With LDA, we obtain for AlB2-type LuB2 an elastic constant C13 of 91.16 GPa, an elastic constant C33 of 383.7 GPa, an elastic constant C44 of 199.9 GPa, a Poisson's ratio (Hill average) of 0.134, a longitudinal speed of sound in a polycrystal of 6.684 km/s and a transverse speed of sound in a polycrystal of 4.344 km/s.
Calculations on tetragonal Al3Ag (P4/mmm, tetragonal) (on the lattice of Ru3Ag) with r2SCAN yield an elastic constant C13 of 106.5 GPa, an elastic constant C33 of 238.3 GPa, an elastic constant C44 of 70.41 GPa, a Drude plasma energy (mean over directions) of 9.197 eV, a Drude plasma energy (in the basal plane) of 9.911 eV and a Drude plasma energy (along c) of 7.571 eV.
Calculations on hexagonal ordered Hg0.5Zn0.5S (P6_3mc, hexagonal) with PBEsol yield an elastic constant C13 of 48.76 GPa, an elastic constant C33 of 123.6 GPa, an elastic constant C44 of 20.73 GPa, a Poisson's ratio (Hill average) of 0.348, a longitudinal speed of sound in a polycrystal of 3.965 km/s and a transverse speed of sound in a polycrystal of 1.916 km/s.
Calculations on tetragonal Nb2CN (P4/mmm, tetragonal) with PBEsol (remark: doubtful) yield an elastic constant C13 of 141.5 GPa.